First-principles data

| crystal | space group | method | result |
|---|---|---|---|
| ZrCu2Ge | P6_3/mmc, #194 | MACE-MPA-0 (machine-learned potential) | elastic constant C44 55.04 GPa; Poisson's ratio (Hill average) 0.364; longitudinal speed of sound in a polycrystal 4.992 km/s; transverse speed of sound in a polycrystal 2.306 km/s; elastic Debye temperature 310.8 K |
| TaTiN2 | P-62m, #189 | PBEsol | phonon-limited resistivity at 300 K 24.3 μΩ cm |